{"formula": "tetragonal ThSiSe", "sg": "I4/mmm", "case": "neutral point defect Se_Si, 30-atom supercell, referenced to the pure elements", "xc": "r²SCAN", "remark": "doubtful", "formation energy E_f [eV]": -1.77}